Simulation summary

## cubic perovskite strontium metasilicate, -1.5% biaxial strain in the (001) plane, other dimensions held
TASK results
electron band mass: 0.38 m_e

## InAlSbAs (P3m1, trigonal)
SCAN results
remark: doubtful: the gap is so narrow that the bands may be inverted
electron band mass: 0.04 m_e